Calculated properties

We ran DFT-PBEsol on Zn_Ni at the Σ3 (111)[11̄0] STGB in CsCl-type NiAl (one segregated atom for every 0.57 nm² of boundary) (remark: not checked against measurements) and found that its segregation energy from a substitutional site in bulk NiAl (negative if bound) (most stable site) is -0.50 eV.